We ran EAM (force field) on Mo9TaTi2 (Immm) and found that its bulk modulus is 224 GPa. When zinc-blende ZnO (+2.4% axial strain along [001] at fixed cross-section) is calculated with PET-OMAD-S (machine-learned potential), the lowest optical phonon at the zone centre (negative if imaginary) is 357.5 cm⁻¹. We ran GGA-PBEsol on HfIrMgTl (F-43m) (cell parameters taken from MgHfIrAl) and found that its lowest optical phonon at the zone centre (negative if imaginary) is 149.6 cm⁻¹ and its birefringence (extraordinary less ordinary index) is 0.000. We ran OFR2 on Ba2O4Ta (I4/mmm) and found that its energy of formation is -2.93 eV per atom. When LaSnO (P4/nmm) is calculated with r²SCAN (remark: doubtful), the resistivity from phonons at 300 K (in the basal plane) is 43.42 μΩ cm, the resistivity from phonons at 300 K (along c) is 265.5 μΩ cm, the electron-phonon coupling constant λ is 0.789 and the electrons' mean free path at 300 K is 5.044 nm. We ran mBEEF on ClF7Mg4 (Pm) and found that its volume is 13.6 Å³ per atom. When Cd3S2Te (C2) is calculated with r²SCAN, the lowest optical phonon at the zone centre (negative if imaginary) is 21.96 cm⁻¹. When BaCa2S3 (Immm) is calculated with vdW-DF-cx (remark: doubtful: it includes the strain energy of another functional's geometry), the energy of formation is -2.18 eV per atom. We ran PET-OMat-S (machine-learned potential) on MgMn2P2 (P-3m1) (remark: without LO-TO splitting) and found that its top optical phonon is 369 cm⁻¹. When CsRb3Se2 (P-4m2) is calculated with SevenNet-l3i5 (machine-learned potential), the energy of formation is -1.07 eV per atom. When AlInSSe5Zn3 (R3) is calculated with optB88-vdW, the hole mass (harmonic mean over directions) is 0.540 m_e and the energy of mixing from Zn3InAlSe6 and Zn3InAlS6 in the R3 structure is 0.891 meV/atom. We ran GGA-PBEsol on ordered BeCd0.25Zn0.75Se2 (P3m1) and found that its energy of formation is -0.66 eV per atom. When MgZnTe2 (Pmc21) (+2.4% biaxial strain in the (100) plane) is calculated with r²SCAN, the volume is 32.1 Å³ per atom. We ran r²SCAN on Cl6Cs2IrLi (Fm-3m) (remark: doubtful) and found that its hole mass (harmonic mean over directions) is 2.626 m_e. When CuTl5Y (P4/mmm) is calculated with GGA-PBEsol, the volume is 24.4 Å³ per atom. We ran PET-MAD-S 1.6+D3(BJ) (machine-learned potential) on PtSeSr2 (P4/mmm) and found that its elastic constant C44 is 17.59 GPa, its Poisson's ratio (Hill average) is 0.253, its longitudinal speed of sound in a polycrystal is 3.599 km/s, its transverse speed of sound in a polycrystal is 2.071 km/s and its elastic Debye temperature is 222.5 K.